r2SCAN+rVV10 run on MnP-type ZrTe (space group Pnma) finished: formation energy = -1.04 eV/atom
r2SCAN run on Lu6WO12 (space group R-3) finished: formation energy = -3.60 eV/atom
r2SCAN run on LaRhIn (space group P-62m) finished: formation energy = -0.81 eV/atom
r2SCAN+rVV10 run on K3Cu3P2 (space group R-3m) finished: formation energy = -0.40 eV/atom
r2SCAN+U+rVV10 run on CaCu3Ge4O12 (space group Im-3) finished: formation energy = -1.77 eV/atom
r2SCAN run on MAX-phase V2GaN finished: formation energy = -0.86 eV/atom
r2SCAN+rVV10 run on CsNbSBr4 (space group C2) finished: formation energy = -1.36 eV/atom
r2SCAN+rVV10 run on AgAlSnTe4 (space group I-4) finished: formation energy = -0.30 eV/atom
r2SCAN run on PdAu2 (space group P-3m1) finished: formation energy = -0.06 eV/atom
HSE06 run on Mn2Ti3O8 (space group P4332) finished: formation energy = -2.85 eV/atom
r2SCAN run on SrCa4O5 (space group C2/m) finished: formation energy = -3.15 eV/atom
r2SCAN run on Ba2CoNi4Ge4 (space group C2/m) finished: formation energy = -0.43 eV/atom
r2SCAN+U run on CuV6O15 (space group Cm) finished: formation energy = -2.20 eV/atom
r2SCAN run on CaGe2 (space group P-3m1) finished: formation energy = -0.54 eV/atom
r2SCAN run on AgGa3As2Se2 (space group P-4m2) finished: formation energy = -0.48 eV/atom
HSE06 run on Hf2MoO6 (space group Pbcn) finished: formation energy = -2.99 eV/atom
r2SCAN+rVV10 run on BaBe2N2 (space group I4/mcm) finished: formation energy = -1.20 eV/atom
HSE06 run on cesium tetratitanate (space group C2/m) finished: formation energy = -2.96 eV/atom
r2SCAN run on ZnIrF6 (space group R-3) finished: formation energy = -2.01 eV/atom
r2SCAN run on Ag3ZrTe4 (space group P-43m) finished: formation energy = -0.41 eV/atom
optB86b-vdW run on HfTe5 (space group Cmcm) finished: formation energy = -0.42 eV/atom
r2SCAN run on Ba6ZrO8 (space group Fm-3m) finished: formation energy = -2.99 eV/atom
r2SCAN+rVV10 run on K3TeCl (space group Pnma) finished: formation energy = -1.60 eV/atom
r2SCAN run on Ga2Se3 (space group R-3c) finished: formation energy = -0.49 eV/atom; vs lab value: Ga2Se3 (cubic, F-43m): formation enthalpy -408.8 kJ/mol (298 K)
r2SCAN run on Ti2MnCu (space group Fm-3m) finished: formation energy = -0.07 eV/atom
r2SCAN run on Mn3FeGe4 (space group R3) finished: formation energy = -0.02 eV/atom
r2SCAN run on tau-boride Ni21B6Sb2 finished: formation energy = -0.24 eV/atom
r2SCAN run on TiGeSi (space group Fdd2) finished: formation energy = -0.43 eV/atom
r2SCAN run on Ce2Ru2Sn (space group Cmmm) finished: formation energy = -0.56 eV/atom
r2SCAN+rVV10 run on CaTe (space group F-43m) finished: formation energy = -1.60 eV/atom; vs lab value: CaTe (Fm-3m): formation enthalpy -272.1 kJ/mol
r2SCAN run on rubidium aluminate (space group Fd-3m) finished: formation energy = -2.77 eV/atom
r2SCAN run on SrPd3P2 (space group C2/m) finished: formation energy = -0.82 eV/atom